Computed values

## Nb2W2Ge3Si5 [Pmm2], neutral Ge vacancy (site 3 of 3), 24-atom cell, from the pure elements
PET-OMat-S (machine-learned potential) results
energy of formation: 2.3 eV

## V₇Al [Cmmm], neutral aluminum vacancy, supercell size: 32 atoms, chemical potential limit: Al-rich
r2SCAN+rVV10 results
energy of formation: 3.5 eV

## In₂GaP₃ [Cm], neutral indium vacancy (site 3 of 4), 36-atom supercell, referenced to the pure elements
DFT-PBEsol results
remark: doubtful
energy of formation: 3.8 eV

## MgScPd₄Ga₂ [R3̄m], neutral scandium vacancy, 32-atom supercell, referenced to the pure elements
r2SCAN-L results
remark: doubtful: it includes the strain energy of another functional's geometry
energy of formation: 2.2 eV

## Cd₂HgS₃ [Cm], neutral mercury vacancy (site 2 of 2), 36-atom supercell, referenced to the pure elements
DFT-PBEsol results
energy of formation: 2.9 eV

## Sb₄SSeTe₄, neutral antimony vacancy (site 4 of 4) in a sheet, 20-atom supercell, referenced to the pure elements
DFT-PBEsol results
remark: doubtful
energy of formation: 1.6 eV

## SrI₄ [P1̄], neutral iodine vacancy (next to 2 I and 1 Sr), supercell size: 30 atoms, chemical potential limit: Sr-rich
PET-OMat-S (machine-learned potential) results
energy of formation: -0.5 eV

## MgY₄Te₅ [I4/m], neutral boron interstitial, 30-atom supercell, referenced to the pure elements
DFT-HSE06 results
remark: doubtful: it includes the strain energy of another functional's geometry
energy of formation: 1.1 eV